Simulation summary

r2SCAN run on TiCu3 (space group Pmmn) finished: ħω_p,a = 3.4 eV, plasma frequency along the b axis = 4.7 eV, Drude plasma energy ħω_p in the c direction = 3.1 eV
r2SCAN run on SrPdSi₃ (space group I4mm) finished: unscreened plasma frequency = 5.3 eV, root mean square electron velocity on the Fermi surface = 0.79 ×10⁶ m/s, Fermi-level density of states g(EF) summed over spin = 0.31 per eV per atom, electron–phonon coupling constant λ = 0.56, transport EPC parameter = 0.55, λtr-weighted median phonon energy = 19 meV
r2SCAN run on SrPdCuGe₂ (space group I4̄m2) finished: unscreened plasma frequency = 5.5 eV, root mean square electron velocity on the Fermi surface = 0.68 ×10⁶ m/s, Fermi-level density of states g(EF) summed over spin = 0.48 per eV per atom, electron–phonon coupling constant λ = 0.65, transport EPC parameter = 0.64, λtr-weighted median phonon energy = 9.6 meV
PBEsol with spin–orbit coupling run on MgNi₂Sb (space group Fm3̄m) finished: unscreened plasma frequency = 5.6 eV, root mean square electron velocity on the Fermi surface = 0.64 ×10⁶ m/s, logarithmic moment ωln of the Eliashberg function = 9.6 meV, α²F(ω)/ω-weighted RMS phonon energy = 12 meV, electron-phonon coupling constant λ times mean square phonon energy = 80 meV², phonon energy at which the cumulative electron-phonon coupling λ(ω) reaches half its total = 8.7 meV
r2SCAN run on LaCu₂Si₂ (space group I4/mmm) finished: ħω_p,a = 5.0 eV, Drude plasma energy ħω_p in the c direction = 5.1 eV
r2SCAN run on ErCo₂B₂ (space group I4/mmm) finished: unscreened plasma frequency = 4.6 eV, root mean square electron velocity on the Fermi surface = 0.55 ×10⁶ m/s, Fermi-level density of states g(EF) summed over spin = 0.30 per eV per atom, electron–phonon coupling constant λ = 0.25, transport EPC parameter = 0.26, λtr-weighted median phonon energy = 27 meV
r2SCAN run on Y₅S₇ (space group C2/m) finished: unscreened plasma frequency = 2.1 eV, root mean square electron velocity on the Fermi surface = 0.59 ×10⁶ m/s, logarithmic moment ωln of the Eliashberg function = 19 meV, α²F(ω)/ω-weighted RMS phonon energy = 23 meV, electron-phonon coupling constant λ times mean square phonon energy = 140 meV², phonon energy at which the cumulative electron-phonon coupling λ(ω) reaches half its total = 19 meV
PBEsol with spin–orbit coupling run on Sc4C2SbSe (space group P-6m2) finished: unscreened plasma frequency = 3.2 eV, root mean square electron velocity on the Fermi surface = 0.54 ×10⁶ m/s, Fermi-level density of states g(EF) summed over spin = 0.23 per eV per atom, electron–phonon coupling constant λ = 0.35, transport EPC parameter = 0.77, λtr-weighted median phonon energy = 6.1 meV
r2SCAN run on SmB₂C₂ (space group P4/mbm) finished: unscreened plasma frequency = 5.2 eV, root mean square electron velocity on the Fermi surface = 0.78 ×10⁶ m/s, Fermi-level density of states g(EF) summed over spin = 0.18 per eV per atom, electron–phonon coupling constant λ = 0.46, transport EPC parameter = 0.50, λtr-weighted median phonon energy = 36 meV
PBEsol with spin–orbit coupling run on ScTe (space group P6₃/mmc) finished: ħω_p,a = 2.5 eV, Drude plasma energy ħω_p in the c direction = 1.7 eV
r2SCAN run on Sc₂Ti₂N₃ (space group C2/m) finished: unscreened plasma frequency = 2.7 eV, root mean square electron velocity on the Fermi surface = 0.28 ×10⁶ m/s, logarithmic moment ωln of the Eliashberg function = 40 meV, α²F(ω)/ω-weighted RMS phonon energy = 46 meV, electron-phonon coupling constant λ times mean square phonon energy = 710 meV², phonon energy at which the cumulative electron-phonon coupling λ(ω) reaches half its total = 39 meV
PBEsol with spin–orbit coupling run on delta-U₂Ti finished: ħω_p,a = 2.9 eV, Drude plasma energy ħω_p in the c direction = 4.1 eV
PBEsol with spin–orbit coupling run on Hf₂Se (space group P6₃/mmc) finished: unscreened plasma frequency = 2.3 eV, root mean square electron velocity on the Fermi surface = 0.33 ×10⁶ m/s, Fermi-level density of states g(EF) summed over spin = 0.38 per eV per atom, electron–phonon coupling constant λ = 0.24, transport EPC parameter = 0.26, λtr-weighted median phonon energy = 12 meV
r2SCAN run on Y₄GaGe₃ (space group Pmm2) finished: unscreened plasma frequency = 3.5 eV, root mean square electron velocity on the Fermi surface = 0.46 ×10⁶ m/s, Fermi-level density of states g(EF) summed over spin = 0.52 per eV per atom, electron–phonon coupling constant λ = 0.31, transport EPC parameter = 0.36, λtr-weighted median phonon energy = 17 meV
PBEsol run on NiAs-type CrTe finished: plasma frequency of the majority-spin carriers = 3.7 eV, majority-spin DOS at EF = 0.58 per eV per atom, majority-spin electron–phonon coupling constant λ = 0.69, λtr (majority spin) = 0.77, minority-spin plasma energy = 2.3 eV, minority-spin DOS at EF = 0.22 per eV per atom
r2SCAN run on DyZn5 (space group P6/mmm) finished: ħω_p,a = 5.0 eV, Drude plasma energy ħω_p in the c direction = 5.8 eV